DFT results

- monoclinic SnTaNbO<sub>6</sub> in Cm, No. 8: HSE06 electronic contribution to the dielectric constant 4.48, n 2.12, n<sub>max</sub> − n<sub>min</sub> 0.209, below-gap reflectance 0.128, high-frequency polarizability α<sub>∞</sub> 17.1 Å³ per formula unit
- trigonal InSiTe<sub>3</sub> in P-31m, No. 162: r²SCAN + SOC (remark: The undoped crystal's own electrons and holes change the coefficient by 10 μV/K or more up to 10¹⁸ per cm³ at 600 K and up to 10¹⁹ at 900 K, and the second set's often at heavier doping and lower temperature too. Those values, of which some even have their sign reversed, hang on the gap, and on giving electrons and holes the same relaxation time. r2SCAN usually makes a gap too narrow. HSE06 gives these bands a gap of 0.81 eV) thermoelectric power of the undoped crystal parallel to the a axis at 300 K 252 μV/K, thermoelectric power of the undoped crystal parallel to the a axis at 600 K 5 μV/K, thermoelectric power of the undoped crystal parallel to the a axis at 900 K -87 μV/K, Seebeck coefficient along c at zero doping and T = 300 K -735 μV/K, Seebeck coefficient along c at zero doping and T = 600 K -371 μV/K, Seebeck coefficient along c at zero doping and T = 900 K -240 μV/K
- trigonal Sr<sub>3</sub>MnTi<sub>2</sub>O<sub>9</sub> in P-3m1, No. 164: r²SCAN+U shortest Mn–O bond length 1.90 angstrom, shortest Ti–O bond length 1.95 angstrom, shortest Sr–O bond length 2.72 angstrom
- zavaritskite (BiOF): r2SCAN largest phonon frequency in the Brillouin zone 512 cm^-1, highest Γ-point LO phonon wavenumber 512 cm^-1, mean vibrational frequency 210 cm^-1, Debye temperature from the first moment of the phonon density of states 403 K, maximum phonon gap width Δω<sub>max</sub> 0 cm^-1, energy of zero-point lattice vibrations 39.1 meV/atom
- orthorhombic MoGe<sub>2</sub> in Pnma, No. 62: r2SCAN α<sub>V</sub>/3 at 300 K 7.8 10⁻⁶/K, mean CLTE, 300 K to 1000 K 8.3 10⁻⁶/K, direction-averaged linear thermal expansivity at 300 K from a full quasi-harmonic calculation 8.1 10⁻⁶/K, thermodynamic Gruneisen parameter (300 K) 1.62, thermal pressure coefficient at 300 K 3.9 MPa/K, zero-point volume expansion 0.37 % of volume
- Ca2Ag3TaO6 in C2/m, at 300 K: r2SCAN median phonon mean free path for heat conduction 51 nm, median phonon group velocity (heat-carrying modes) 2.8 km/s, thermal-conductivity-weighted median phonon lifetime 14 ps
- monoclinic In<sub>2</sub>TeSe<sub>2</sub> in C2/m, No. 12, holes: HSE06 + SOC maximum power factor divided by relaxation time at 300 K 9.8 ×10¹⁰ W/(m K² s), maximum power factor divided by relaxation time at 600 K 15 ×10¹⁰ W/(m K² s), maximum power factor divided by relaxation time at 900 K 18 ×10¹⁰ W/(m K² s)
- tetragonal MgTe in P4<sub>2</sub>/mnm, No. 136: r²SCAN+rVV10 vibrational free energy at 50 K 28 meV/atom, vibrational free energy at 100 K 22 meV/atom, vibrational free energy at 200 K -3 meV/atom, vibrational free energy at 298 K -38 meV/atom, vibrational free energy at 600 K -188 meV/atom, vibrational free energy at 1000 K -447 meV/atom
- Hf2TiS6 in C2/m: HSE06 electronic contribution to the dielectric constant 8.13, n 2.85, n<sub>max</sub> − n<sub>min</sub> 0.880, below-gap reflectance 0.231, high-frequency polarizability α<sub>∞</sub> 32.4 Å³ per formula unit
- hexagonal Zr<sub>5</sub>AlSb<sub>3</sub> in P6<sub>3</sub>/mcm, No. 193: r2SCAN Zr RMS displacement per axis at 298 K 0.069 angstrom, Al RMS displacement per axis at 298 K 0.074 angstrom, Sb RMS displacement per axis at 298 K 0.070 angstrom
- monoclinic Ba<sub>2</sub>(O<sub>2</sub>)F<sub>2</sub> in C2/m, No. 12: r2SCAN frequency of the strongest IR mode 188 cm^-1, intensity of the strongest IR band 406 km/mol, combined IR intensity of all vibrational modes 1454 km/mol, wavenumber of the highest-lying longitudinal polar phonon 379 cm^-1
- CrSbO4 in Cmmm, at 600 K: r²SCAN+U upper cut-off frequency enclosing 50% of the integrated spectral thermal conductivity κ(ω) 117 cm^-1, upper cut-off frequency enclosing 90% of the integrated spectral thermal conductivity κ(ω) 301 cm^-1
- tetragonal ZnGaAlSe<sub>4</sub> in I-4, No. 82: r2SCAN (remark: signs depend on the cell's orientation) Pockels tensor component r<sub>63</sub> -2.35 pm/V, Pockels tensor component r<sub>41</sub> -2.27 pm/V, Pockels tensor component r<sub>13</sub> -0.02 pm/V, Pockels tensor component r<sub>51</sub> 0.01 pm/V
- orthorhombic RbNa<sub>2</sub>BO<sub>3</sub> in Pmmn, No. 59, at 300 K: r2SCAN cubic-to-harmonic force ratio in percent at classical thermal displacements 16, percentage share of four-phonon interactions in the scattering of heat-conducting phonons 17, percent of lattice heat conduction due to interband phonon tunneling 13
- rhombohedral Ba<sub>6</sub>AsP<sub>3</sub> in R3, No. 146, at 600 K: r²SCAN+rVV10 a-axis κ<sub>ph</sub> within one 100 nm crystallite 0.53 W/m·K, κ<sub>L</sub> ∥ b (within one 100 nm grain) 0.53 W/m·K, c-axis lattice thermal conductivity of a single 100 nm grain 0.57 W/m·K
- LuBiO2 in R-3m, at 600 K: r2SCAN cubic-to-harmonic force ratio in percent at classical thermal displacements 27, percentage share of four-phonon interactions in the scattering of heat-conducting phonons 19, percent of lattice heat conduction due to interband phonon tunneling 8
- monoclinic GeTaF<sub>7</sub> in P2<sub>1</sub>, No. 4: r²SCAN+rVV10 shortest Ta–F bond length 1.86 angstrom, shortest Ge–F bond length 1.95 angstrom
- orthorhombic Pd<sub>2</sub>Al in Pnma, No. 62, at 300 K: r2SCAN upper cut-off frequency enclosing 50% of the integrated spectral thermal conductivity κ(ω) 60 cm^-1, upper cut-off frequency enclosing 90% of the integrated spectral thermal conductivity κ(ω) 139 cm^-1
- monoclinic MoO<sub>3</sub> in Pc, No. 7: r²SCAN+rVV10 upper bound on the polarization switching barrier 50.4 meV/atom, potential-well depth of the polar phase (upper limit) -38.3 meV/atom, upper limit on the intrinsic ferroelectric switching field E<sub>sw</sub> 24.9 MV/cm, nonpolar reference energy per atom above the polar state 50.4 meV/atom
- rhombohedral MgHfO<sub>3</sub> in R3c, No. 161, holes: HSE06 + SOC maximum power factor divided by relaxation time at 300 K 19 ×10¹⁰ W/(m K² s), maximum power factor divided by relaxation time at 600 K 32 ×10¹⁰ W/(m K² s), maximum power factor divided by relaxation time at 900 K 34 ×10¹⁰ W/(m K² s)
- monoclinic NaNbO<sub>2</sub>F<sub>2</sub> in P2<sub>1</sub>/c, No. 14: r2SCAN mean energy of the longitudinal polar phonons 68 meV
- cubic GeTe, holes: r²SCAN + SOC (remark: The undoped crystal's own electrons and holes change the coefficient by 10 μV/K or more up to 10¹⁸ per cm³ at 300 K, up to 10¹⁹ at 600 K and up to 10²⁰ at 900 K, and the second set's often at heavier doping and lower temperature too. Those values hang on the gap, and on giving electrons and holes the same relaxation time. r2SCAN can close a real gap. HSE06 gives these bands a gap of 0.29 eV) absolute Seebeck coefficient S(T = 300 K) at doping level N = 1e+18 cm⁻³ 114 μV/K, absolute Seebeck coefficient S(T = 300 K) at doping level N = 1e+19 cm⁻³ 140 μV/K, absolute Seebeck coefficient S(T = 300 K) at doping level N = 1e+20 cm⁻³ 111 μV/K, absolute Seebeck coefficient S(T = 300 K) at doping level N = 1e+21 cm⁻³ 34 μV/K
- β-RuP<sub>4</sub> in P-1, No. 2: r2SCAN centroid of the Ru-projected phonon DOS 214 cm^-1, centroid of the P-projected phonon DOS 355 cm^-1
- cubic Ba<sub>2</sub>PrRuO<sub>6</sub> in Fm-3m, No. 225: r2SCAN (remark: has imaginary modes) frequency of the most unstable phonon mode -92 cm^-1, largest phonon frequency in the Brillouin zone 775 cm^-1
- tetragonal zircon BiVO<sub>4</sub> in I4<sub>1</sub>/amd, No. 141: r2SCAN electronic contribution to the dielectric constant 5.34, ε<sub>ion</sub> 45.5, n 2.31, n<sub>max</sub> − n<sub>min</sub> 0.321, below-gap reflectance 0.157, high-frequency polarizability α<sub>∞</sub> 12.1 Å³ per formula unit; vs measured: BiVO4 (phase not stated): refractive index = 2.45 (at 670 nm, mean index)
- triclinic CaSb<sub>2</sub>F<sub>12</sub> in P-1, No. 2: r²SCAN+rVV10 centroid of the Ca-projected phonon DOS 223 cm^-1, centroid of the Sb-projected phonon DOS 241 cm^-1, centroid of the F-projected phonon DOS 320 cm^-1
- orthorhombic KCu(CO<sub>3</sub>)F in Pmc2<sub>1</sub>, No. 26: r2SCAN root-mean-square displacement of carbon atoms along a at 298 K 0.105 angstrom, C rms displacement from equilibrium along b, ⟨u_b²⟩^(1/2), at 298 K 0.102 angstrom, root mean square atomic displacement (C, ∥ c, 298 K) 0.084 angstrom, root-mean-square displacement of oxygen atoms along a at 298 K 0.145 angstrom, O rms displacement from equilibrium along b, ⟨u_b²⟩^(1/2), at 298 K 0.111 angstrom, root mean square atomic displacement (O, ∥ c, 298 K) 0.093 angstrom
- tetragonal BaGa<sub>2</sub>Se<sub>4</sub> in I422, No. 97: r²SCAN+rVV10 and r²SCAN mean energy of the longitudinal polar phonons 22 meV
- tetragonal Sc<sub>2</sub>Zr<sub>8</sub>O<sub>19</sub> in P-4m2, No. 115: r2SCAN maximum Pockels coefficient r<sub>max</sub> 0.72 pm/V, maximum n³r 7.92 pm/V, maximum electro-optic figure of merit n³r/ε (ε along the field) 0.16 pm/V
- tetragonal AgIn<sub>2</sub>SbTe<sub>2</sub> in I-4m2, No. 119, at 300 K: r²SCAN+rVV10 lattice thermal conductivity along the a axis 2.5 W/m·K, lattice thermal conductivity along the b axis 2.5 W/m·K, lattice thermal conductivity along the c axis 1.7 W/m·K
- Ba2AuP in Fm-3m: r²SCAN and r²SCAN+rVV10 electronic contribution to the dielectric constant 14.9, ε<sub>ion</sub> 16.6, n 3.86, n<sub>max</sub> − n<sub>min</sub> 0.000, below-gap reflectance 0.347, high-frequency polarizability α<sub>∞</sub> 23.5 Å³ per formula unit
- monoclinic Cu<sub>3</sub>TaTeSe<sub>2</sub>S in Cm, No. 8: HSE06 electronic contribution to the dielectric constant 6.22, n 2.49, n<sub>max</sub> − n<sub>min</sub> 0.081, below-gap reflectance 0.183, high-frequency polarizability α<sub>∞</sub> 28.1 Å³ per formula unit